| formula | case | functional | remark | result |
|---|---|---|---|---|
| α-cristobalite SiO2(101) with 4.9 single silanols per nm² | band of the O-H stretch of weakly hydrogen-bonded OH bonded to Si (the higher in wavenumber of 2 such; 3 modes per cell) at the reacting site before the step O-H* + MoOCl4 → O-MoOCl3* + HCl, 1.6 nm² cell | PBEsol | not checked against measurements; rough, from few k-points | in-plane IR intensity per cell (x + y) 1200 km/mol |
| β-Si3N4(10-10) with surface densities of 4.5 nm⁻² for NH2 and 4.5 nm⁻² for NH | band of the umbrella of CH3 bonded to N (6 modes per cell) at the reacting site after the step N-H* + Hf(NMe2)4 → N-Hf(NMe2)3* + HNMe2, 1.3 nm² cell | r2SCAN+rVV10 | not checked against measurements; the product may have lower forms | IR intensity per cell from the dynamic dipole normal to the surface 2.7 km/mol |
| OH-terminated amorphous InGaZnO4 (6.9 OH nm⁻²) | band of the symmetric Mo-O stretch of O bonded to Mo (one mode per cell) at the reacting site after the step O-H* + MoO2Cl2 → O-MoO2Cl* + HCl, 1.2 nm² cell | r2SCAN+rVV10 | not checked against measurements; one small patch, and a learned potential made the glass; the product may have lower forms | IR intensity per cell from the dynamic dipole normal to the surface 31 km/mol |
| H-terminated Si(100)-(2×1) (one H per dimer atom) | band of the wag of H bonded to two B (mixed with the motion of the slab's own bonds; Si-B stretch of BH bonded to B and Si; the lower in wavenumber of 2 such; one mode per cell) at the reacting site after the step Si-H* + B2H6 → Si-B2H5* + H2, 1.2 nm² cell | rev-vdW-DF2 | not checked against measurements; the product may have lower forms | IR intensity per cell from the dynamic dipole normal to the surface 2.5 km/mol |